DFT (r2SCAN) predicts that a Ga atom (bonded to 4 O; 3.26 Å from the defect) at interstitial H (charge -1; as H on metal; nearest metals In at 1.9 Å, In at 2.0 Å, Zn at 2.8 Å, In at 2.9 Å and Ga at 3.2 Å) in amorphous indium gallium zinc oxide with an atomic ratio of In:Ga:Zn = 1:4:1 (remark: such values missed their lab check; a learned potential made the glass; usually not the lowest form at this charge; the sign means little, as η is near 1) has a quadrupole coupling C_Q of ⁷¹Ga of 14.3 MHz and a field-gradient asymmetry η of 1.

PBEsol + Boltzmann transport with a constant mean free path predicts that β-Cu3Ti (r2SCAN structure, axes a < c < b) (remark: not checked against measurements) has a transverse orbital magnetoresistance Δρ/ρ (averaged over three axes, with field times mean free path at 100 T nm) of 1.7 %, a transverse orbital magnetoresistance Δρ/ρ (averaged over three axes, with field times mean free path at 1000 T nm) of 32 %, a longitudinal orbital magnetoresistance Δρ/ρ (averaged over three axes, with field times mean free path at 100 T nm) of 1.1 % and a longitudinal orbital magnetoresistance Δρ/ρ (averaged over three axes, with field times mean free path at 1000 T nm) of 15 %.

HSE06 + Boltzmann transport with a constant mean free path gives orthorhombic Ga3Hf2 (Fdd2, No. 43) (r2SCAN structure, axes c < a < b) (remark: the same calculation in r2SCAN missed its lab check) an ordinary weak-field Hall coefficient at 295 K (negative if electron-like) (field along a) of 3.18 ×10⁻¹⁰ m³/C, an ordinary weak-field Hall coefficient at 295 K (negative if electron-like) (field along b) of 1.10 ×10⁻¹⁰ m³/C, an ordinary weak-field Hall coefficient at 295 K (negative if electron-like) (field along c) of 8.35 ×10⁻¹⁰ m³/C and an ordinary weak-field Hall coefficient at 295 K (negative if electron-like) (averaged over directions) of 4.21 ×10⁻¹⁰ m³/C.

HSE06//r2SCAN+rVV10 gives the reaction OH(surface) + 1/2 Cl2(g) → Cl(surface) + 1/2 O2(g) + 1/2 H2(g) on (010)-oriented β-Ga2O3 with a hydroxylated surface (5.8 terminal and 5.8 bridging OH/nm² before exchange) on which chlorine has displaced 5.8 OH/nm² (1.37 nm² cell) (remark: not checked against measurements) a mean reaction energy (from zero up to this coverage) of 1.29 eV.

DFT-PBEsol predicts that AlN, layered hexagonal, buckling suppressed by constraint, cation-site dopants Mg (12.5%) and Mo (4.17%) (stress-free, one quasi-random Al40Mg6Mo2N48 cell) (remark: not checked against measurements) has a lattice constant a of 3.339 Å and a lattice constant c of 4.202 Å.

rev-vdW-DF2//r2SCAN+rVV10 gives the reaction [C2H5O]* + RuCp2 → C5H5* + [C2H5O]Ru(C5H5) (RuCp2 = bis(cyclopentadienyl)ruthenium) at a full inhibitor layer of ethanol (bound by EtOH → C2H5O* + ½ H2; 5.7 per nm²), less one molecule per cell, on Ru (0001), bare (1.57 nm² cell) (remark: not checked against measurements; a lower path may exist; an inhibitor lifts off the surface, over an unknown barrier; from a constrained structure, not a true saddle) a transition-state energy (relative to the separated reactants) of 1.50 eV and an activation barrier (from the adsorbed state) of 2.04 eV.

r2SCAN+rVV10 predicts that the HfN/o-ZrO2/HfN stack in short circuit ((001)-oriented Pca2_1 film, Hf-terminated (111) electrodes) (8 cation planes thick, rock-salt HfN strained to fit the film, abrupt single-domain model, polarization counted from cubic fluorite, planes counted from the interface that the polarization points away from) (remark: not checked against measurements) has a density of states at the Fermi level in cation plane 7 of 0.18 per eV per cation and a density of states at the Fermi level in cation plane 8 of 0.41 per eV per cation.

rev-vdW-DF2 gives *SiCl3N(CH3)2 → *SiCl2N(CH3)2 + *Cl on NbSi2(10-12) (Si-terminated) a Si-Cl distance in the transition state (breaking bond) of 2.20 Å, a magnitude of the transition state's imaginary frequency (rigid slab) of 72 cm-1, a net Bader charge on the adsorbate in the transition state of -0.55 e and a zero-point correction to the forward barrier of -0.01 eV.

detailed balance with unit sticking on optB88-vdW//rev-vdW-DF2 predicts that AlHCl2/Ni(111) (remark: the same calculation in rev-vdW-DF2 missed its lab check on binding energies; some starts fell apart, so it may be short-lived) has a log10 of the desorption rate constant in s⁻¹ (200 °C) of -1.3, a log10 of the desorption rate constant in s⁻¹ (300 °C) of 1.7 and a log10 of the desorption rate constant in s⁻¹ (400 °C) of 3.8.

rev-vdW-DF2 gives O in place of one Al atom 4.3 Å below the Al/Rh-terminated RhAl(110) surface (O relaxes off the site) (remark: this method missed its lab check on pure metals) a substitution energy (O taken from gaseous H2O minus H2, Al returned to solid Al) of 5.19 eV.

DFT (r2SCAN) predicts that a (30-32) twin boundary in TaN with the WC structure (remark: not checked against measurements; a lower structure may exist; the cut leaves faces that lie above the crystal's plain ones) has a work of separation of 4.42 J/m².

HSE06-D3(BJ)//r2SCAN+rVV10 gives the reaction O-[C4H12NSi]* + Hf(OtBu)4 → O-Hf(OtBu)3* + [C4H12NSi]OtBu (Hf(OtBu)4 = tetrakis(tert-butoxo)hafnium) at a full inhibitor layer of bis(dimethylamino)dimethylsilane (bound by SiMe2(NMe2)2 + H* → SiC4H12N* + C2H7N; 1.7 per nm²) on a-HfO2 with an OH site density of 6.7 sites/nm² (1.19 nm² cell) (remark: not checked against measurements; one patch of a glass that a learned potential made) a reaction energy (from the separated reactants to the adsorbed products) of -0.14 eV.

hybrid DFT (HSE06) gives the Al_C defect in 3C-carborundum (remark: not checked against measurements) an emission width at 300 K (hole capture at charge -1) of 0.42 eV.

DFT-PBEsol predicts that Pca2₁ Hf0.5Zr0.5O2 with 3.12% Ba on cation sites, compensated by vacancies on 1.56% of O sites (stress-free, one quasi-random Zr16Hf15BaO63 cell) has a mean static permittivity (at fixed strain) of 24.7, a static permittivity along the long axis a (at fixed strain) of 21.8, a static permittivity along b (at fixed strain) of 26.3 and a static permittivity along the polar axis c (at fixed strain) of 25.8.

RPBE ΔSCF on r2SCAN+rVV10 geometries gives a C atom (bonded to H and 2 C, and to Ru of the surface; one of 2 alike) of intact adsorbed thiophene on pristine RuAl(110) (coverage 1.00 per nm²) (remark: not checked against measurements; at best metastable, as a reacted form is lower) a core-level C 1s binding-energy shift (relative to C bonded to H and 2 C in gaseous thiophene, after adding the adsorbate-free surface's work function) of -1.60 eV.

r2SCAN+rVV10 gives an N atom (bonded to 2 C and Si, and to Si of the surface) of intact adsorbed trimethyl(pyrrolidino)silane on surface of dried amorphous SiO2, with exposed Si atoms under strain and 1.4 free OH per square nanometre (coverage 0.69 per nm²) (remark: one small patch, and a learned potential made the glass; the surface is metastable, as it has a lower form) a shortest bond length N-C of 1.52 Å, a longest bond length N-C of 1.53 Å, a bond length N-Si of 1.86 Å, a bond length N-Si (to the surface) of 1.96 Å and a height above the adsorbate-free surface's top heavy atom of 0.4 Å.

r2SCAN+rVV10 gives the reaction Si-C + H2 → Si-H + H-C of one molecule with one Si-C bond in a-SiOCN containing 11 at.% H (Si40O40N18C10H14 cell) (at one 1.99 Å bond picked for a low transition state, with the attacked Si bonded to 2 O, 1 N and 1 C, and the leaving C to 4 Si at angles of 101°, 109° and 119° to the bond) (remark: this method missed its lab check on reaction energies; the glass is a bond-switching model) a reaction energy (from the free gas and the empty glass, negative if favourable) of -0.14 eV.

ωB97M-V/SMD//B3LYP-D4 predicts that the second transition state in the aqueous cleavage of the Si-Si bond of SiH-Si under the dimer of a nine-atom cage cut from Si(100) and capped with H (a cluster model of silicon) by water (3 further explicit waters, in pure water, direct path with no adduct; at this point: 2 H transfers) has an intrinsic atomic orbital charge on the central Si of 0.70 e and an intrinsic atomic orbital charge on the leaving Si of -0.10 e.

PBE0-D3(BJ)//ωB97X-D3(BJ) predicts that gaseous Bi(NMe2) (name: (dimethylamido)bismuth) (remark: not checked against measurements; a ground state's spin is unsure) has a vertical ionization energy of 6.91 eV, an adiabatic ionization energy of 6.85 eV, a vertical electron affinity of 0.89 eV and an adiabatic electron affinity of 1.04 eV.

rev-vdW-DF2 predicts that atomic F on the Si-terminated C54-TiSi2(111) surface (axes a < b < c, 1.5 F atoms/nm², most stable site) (remark: this method missed its lab check on pure metals; the clean surface is partly reconstructed) has an adsorption energy (F taken from gaseous HF minus ½ H2, negative if exothermic) of -1.17 eV.

r2SCAN+SOC predicts that orthorhombic RhMoP (Pnma, No. 62) (r2SCAN structure, axes b < a < c) has a ballistic conductance per area (across the (111) plane) of 0.307 ×10¹⁵ S/m².

transition-state theory on HSE06-D3(BJ)//r2SCAN+rVV10 gives the reaction OH* + AcOH → OAc* + H2O (AcOH = acetic acid) on hydroxylated monoclinic ZrO2(-111) with 4.5 bridging OH nm⁻² (1.33 nm² cell, gas at 10 Pa) (remark: r2SCAN+rVV10 missed its lab check on sticking probabilities; an upper limit; no saddle was found) a log10 of the reaction probability per collision (250 °C) of 0.0.

transition-state theory on optB88-vdW//r2SCAN+rVV10 gives the reaction MoCl5 → MoCl4* + Cl* on Ir (111), bare (1.02 nm² cell, gas at 10 Pa) (remark: r2SCAN+rVV10 missed its lab check on sticking probabilities; the product can fall back, so it assumes a further step that takes 1 s) a log10 of the net rate per site in s⁻¹, ignoring competing reactions (150 °C) of 2.0, a log10 of the net rate per site in s⁻¹, ignoring competing reactions (250 °C) of 1.7, a log10 of the net rate per site in s⁻¹, ignoring competing reactions (350 °C) of 1.5 and a log10 of the net rate per site in s⁻¹, ignoring competing reactions (450 °C) of 1.4.

DFT (r2SCAN) predicts that a Zn atom (neighbours O at 1.84, 1.88 and 2.01 Å; nearest metal Ga at 3.13 Å; 2.01 Å from the defect) at an O vacancy (charge +1; the missing O was bonded to 1 In, 1 Ga and 1 Zn; nearest metals In at 2.0 Å, Zn at 2.0 Å, Ga at 2.6 Å, Ga at 3.2 Å and In at 3.8 Å) in non-crystalline InGaZnO4 formed by cooling at 3 kelvin per picosecond (remark: not checked against measurements; a learned potential made the glass; it may ionize in a larger cell; the isotropic part lacks core polarization; this form is never the stable one in HSE06) has an isotropic ⁶⁷Zn hyperfine coupling of 41.9 MHz, a principal ⁶⁷Zn hyperfine value (smallest in size) of 38.6 MHz, a principal ⁶⁷Zn hyperfine value (middle in size) of 40.9 MHz and a principal ⁶⁷Zn hyperfine value (largest in size) of 46.2 MHz.

DLPNO-CCSD(T)/CBS//B3LYP-D4 plus ωB97M-V/SMD solvation gives the aqueous cleavage of the Si-B bond of Si(OH)3-BH3⁻ (a cluster model of boron-doped silicon) by OH⁻ (3 further explicit waters, etchant at 1 mol/L, dissociative path) (remark: this method missed its lab check; continuum solvation is poor at so high a charge) a Gibbs energy barrier at 25 °C (largest rise from the reactants or any minimum reached first) of 140.3 kJ/mol and a log10 of the Eyring rate per bond in s⁻¹ (25 °C, 1 mol/L of etchant) of -11.8.

rev-vdW-DF2 gives CH3OH on CH2CHCH2-precovered Mo(110) (2.7 CH2CHCH2/nm²) (1.12 nm² cell) a net Bader charge on the adsorbate of -0.05 e, a work function change on adsorption of -0.37 eV and a highest harmonic wavenumber of the adsorbate of 3358 cm-1.

rev-vdW-DF2 gives the reaction SiCl2N(CH3)2* → N(CH3)2* + SiCl2* on Ni-terminated δ-Ni2Si(100) (axes b < a < c) (remark: this method missed its lab check) an activation barrier from the adsorbed reactant of 1.14 eV.

ωB97M-V//ωB97X-D3(BJ) gives the gas-phase dissociation Sn(OH)4⁺ → Sn(OH)3⁺ + OH (remark: not checked against measurements) a dissociation energy at 0 K of 1.16 eV.

scalar-relativistic r2SCAN gives a free pair of neutral neon and indium atoms (lowest electronic state found, relative to the separate atoms) (remark: not checked against measurements) an interaction energy (0.2 Å apart) of 8996.5 eV, an interaction energy (0.25 Å apart) of 5533.8 eV, an interaction energy (0.3 Å apart) of 3635.9 eV, an interaction energy (0.35 Å apart) of 2530.2 eV, an interaction energy (0.4 Å apart) of 1822.5 eV and an interaction energy (0.45 Å apart) of 1324.9 eV.

r2SCAN+rVV10 gives the reaction AlMe3 → AlMe2* + Me* (AlMe3 = trimethylaluminium) on Cu2O(100) with 5.6 bridging OH per nm² (a model of copper's native oxide) (1.43 nm² cell) (remark: not checked against measurements) a reaction energy (from the separated reactants to the adsorbed products, with the surface annealed) of -1.03 eV.

scalar-relativistic LDA gives a free pair of neutral niobium and iridium atoms (lowest electronic state found, spin-unrestricted) (remark: unlike r2SCAN's) a net number of unpaired spins (0.35 Å apart) of 2, a net number of unpaired spins (0.6 Å apart) of 2 and a net number of unpaired spins (1.2 Å apart) of 2.

r2SCAN + Boltzmann transport with a constant mean free path predicts that rhombohedral SnNaS2 (R-3m, No. 166) (r2SCAN structure) (remark: not checked against measurements; the lattice has imaginary phonons at 295 K in one or more functionals) has a transverse orbital magnetoresistance Δρ/ρ (averaged over three axes, with field times mean free path at 100 T nm) of 0.30 %, a transverse orbital magnetoresistance Δρ/ρ (averaged over three axes, with field times mean free path at 1000 T nm) of 18 %, a longitudinal orbital magnetoresistance Δρ/ρ (averaged over three axes, with field times mean free path at 100 T nm) of 0.22 % and a longitudinal orbital magnetoresistance Δρ/ρ (averaged over three axes, with field times mean free path at 1000 T nm) of 12 %.